At the r2SCAN molecular dynamics level, the recoil ejection of MoF2 from the surface of initially bare Mo(110), then modified (added F: 4.8 per nm²) (kick along the outward normal to the group MoF2 as a whole with ligands that it shared with its neighbours, which has 10 Mo-Mo and 4 F-Mo bonds to the surface and whose Mo lies 1.37 Å below the highest atom, 0.84 nm² cell at 0 K, one trajectory after a recoil of 10.04 eV) shows a kinetic energy of the MoF2 along the normal (at 14.84 fs) of 8.20 eV, a kinetic energy of the MoF2 along the normal (at 30.23 fs) of 5.74 eV, a kinetic energy of the MoF2 along the normal (at 50.04 fs) of 4.17 eV, a kinetic energy of the MoF2 along the normal (at 69.48 fs) of 3.28 eV, a kinetic energy of the MoF2 along the normal (at 95.64 fs) of 2.25 eV and a kinetic energy of the MoF2 along the normal (at 125.06 fs) of 1.61 eV.